First-principles data

When electrons in Y2AlF9 [P-3m1] is calculated with r2SCAN + SOC, the Seebeck coefficient α for a doping density of 1e+18/cm³ at 300 K is -437 uV/K, the Seebeck coefficient α for a doping density of 1e+19/cm³ at 300 K is -244 uV/K and the Seebeck coefficient α for a doping density of 1e+20/cm³ at 300 K is -87 uV/K.
We ran r2SCAN meta-GGA on tetragonal scandium zirconium nitride Sc$_4$ZrN$_4$ [I4/m] and found that its average volume per atom is 12.9 A^3/atom.